Simulation summary

Within HSE06-D3(BJ)//r2SCAN+rVV10, the etch reaction ZnF2(s) + H2O(g) → ZnF(OH)(g) + HF(g) of crystalline ZnF₂ (P42/mnm) (remark: only r2SCAN+rVV10 has a lab check's verdict) is found to have an overall reaction energy, normalized per atom removed of 2.86 eV. The reaction Mn* + 2 Cl* + 2 CH3SH(g) → Mn vacancy + Mn(SCH3)2(g) + 2 HCl(g) at a top Mn atom (originally bonded to 5 Cl) on MnCl2(10-14) (1.58 nm² cell) was studied in ωB97M-V//r2SCAN+rVV10 (remark: r2SCAN+rVV10 missed its lab check on which materials etch), where its overall reaction energy, normalized per atom removed equals 4.67 eV. The reaction Sc* + 3 F* + 2 HNMe2(g) → Sc vacancy + ScF(NMe2)2(g) + 2 HF(g) at a top Sc atom (originally bonded to 6 F) on ScF₃(100) surface at a six-coordinate site (lateral cell area of 1.62 nm²) was studied in r2SCAN+rVV10 (remark: this method missed its lab check on which materials etch; includes a rearrangement of the surface; the vacancy's form may be peculiar to r2SCAN+rVV10), where its overall reaction energy, normalized per atom removed equals 7.18 eV. Within HSE06-D3(BJ)//r2SCAN+rVV10, the etch reaction SnF4(s) + 2 HBr(g) → SnF2Br2(g) + 2 HF(g) of crystalline SnF₄ (I4/mmm) (remark: only r2SCAN+rVV10 has a lab check's verdict) is found to have an overall reaction energy, normalized per atom removed of 0.38 eV. The reaction Al* + 3 F* + 2 iPrOH(g) → Al vacancy + AlF(OiPr)2(g) + 2 HF(g) at a top Al atom (originally bonded to 5 F) on surface site with coordination number 5 on α-AlF₃(01-12) (lateral cell area of 1.92 nm²) was studied in rev-vdW-DF2//r2SCAN+rVV10 (remark: r2SCAN+rVV10 missed its lab check on which materials etch), where its overall reaction energy, normalized per atom removed equals 5.68 eV. The reaction Hf* + 4 F* + 2 HNMe2(g) → Hf vacancy + HfF2(NMe2)2(g) + 2 HF(g) at a top Hf atom (originally bonded to 6 F) on (-111)-oriented HfF₄ surface (lateral cell area of 1.78 nm²) was studied in r2SCAN+rVV10 (remark: this method missed its lab check on which materials etch), where its overall reaction energy, normalized per atom removed equals 5.22 eV. Within HSE06-D3(BJ)//r2SCAN+rVV10, the reaction Sn* + 4 F* + 4 HNMe2(g) → Sn vacancy + Sn(NMe2)4(g) + 4 HF(g) at a top Sn atom (originally bonded to 5 O and 1 F) on fluorinated rutile SnO₂(110) slab with 9.3 surface F per nm² (lateral cell area of 1.29 nm²) (remark: r2SCAN+rVV10 missed its lab check on which materials etch; sensitive to the slab's thickness) is found to have an overall reaction energy, normalized per atom removed of 7.76 eV. The reaction Ni* + HCOOH(g) → Ni(HCOO)(g) + 0.5 H2(g) at the added Ni atom (originally bonded to 3 Ni) on adatom-bearing Ni(111) (lateral cell area of 1.30 nm²) was studied in rev-vdW-DF2//r2SCAN+rVV10 (remark: not checked against measurements), where its overall reaction energy, normalized per atom removed equals 2.23 eV. The reaction Zr* + 4 F* + 3 HI(g) → Zr vacancy + ZrFI3(g) + 3 HF(g) at a top Zr atom (originally bonded to 6 F) on ZrF₄ in the amorphous phase (lateral cell area of 1.39 nm²) was studied in rev-vdW-DF2//r2SCAN+rVV10 (remark: r2SCAN+rVV10 missed its lab check on which materials etch; one site of one small amorphous model), where its overall reaction energy, normalized per atom removed equals 3.43 eV. The etch reaction GaF3(s) + iPrOH(g) → GaF2(OiPr)(g) + HF(g) of crystalline GaF₃ (R-3c) was studied in HSE06-D3(BJ)//r2SCAN+rVV10 (remark: only r2SCAN+rVV10 has a lab check's verdict), where its overall reaction energy, normalized per atom removed equals 2.66 eV. The etch reaction LaCl3(s) + 2 Hdmae(g) → LaCl(dmae)2(g) + 2 HCl(g) (dmae = 2-dimethylaminoethoxide) of bulk LaCl3 (P63/m) was studied in ωB97M-V//r2SCAN+rVV10 (remark: only r2SCAN+rVV10 has a lab check's verdict), where its overall reaction energy, normalized per atom removed equals 3.62 eV. The reaction Hf* + 4 F* + HCOOH(g) → Hf vacancy + HfF3(HCOO)(g) + HF(g) at a top Hf atom (originally bonded to 6 F; already out on the surface, 6.3 Å from its lattice site) on F-covered monoclinic HfO₂(-111), 18.3 F atoms/nm² (for a reconstructed variant of the surface, lateral cell area 1.31 nm²) was studied in ωB97M-V//r2SCAN+rVV10 (remark: r2SCAN+rVV10 missed its lab check on which materials etch; the surface has many rebuilt forms, and lower ones may exist; the surface is metastable, as it has a lower form), where its overall reaction energy, normalized per atom removed equals 2.75 eV.